Simulation summary

Nb2Pt9Al (P4/mmm), neutral Pt vacancy (site 1 of 4), 24-atom cell, from the pure elements | HSE (remark: doubtful: it includes the strain energy of another functional's geometry) | formation energy 1.69 eV
β-Ti$_3$Au (Pm-3n, no. 223), cobalt-on-gold substitution (CoAu), 12.5% Co-doped | rMS-RPBEl | density of states within about 0.4 eV of the Fermi energy 1.108 states/eV per atom
YScNb$_2$Ge$_2$ (P4mm, no. 99), neutral germanium vacancy defect (VGe) (next to 4 Nb, 1 Sc and 4 Y), periodic cell with 24 atoms | vdW-DF-cx | density of states within about 0.4 eV of the Fermi energy 0.927 states/eV per atom
Ta$_2$MoS$_5$Se (Cm, no. 8) | LDA | density of states within about 0.4 eV of the Fermi energy 0.587 states/eV per atom
LiLa2ReO6 (P21/c), (010) surface, 5.7 Å film | GGA-PBEsol | largest local spin magnetic moment μ$_{spin}$ 0.000 Bohr magnetons
(110) Ru$_5$Pt$_4$ surface (I4/mmm, no. 139), film thickness 11.5 Å | r²SCAN | density of states within about 0.2 eV of the Fermi energy 0.977 states/eV per atom
(001) LaCoGe$_2$ surface (Cmcm, no. 63), film thickness 12.6 Å | SOGGA (remark: doubtful: it includes the strain energy of another functional's geometry) | γ$_{surf}$ 1.43 J/m^2
α-TiAu, zinc-on-gold substitution (ZnAu), 1 out of 16 | HSE | energy of substitution 0.34 eV